[r2SCAN meta-GGA] Ti at the symmetric tilt GB in hcp Ru with boundary plane (11-23) and tilt axis [1-100], on Ru sites, solute coverage 1.21 atoms/nm²: shortest Ti-Ru distance = 2.66 Å, Bader charge of the Ti solute = 1.47 e, expansion normal to the boundary, relative to the clean one = 0.01 Å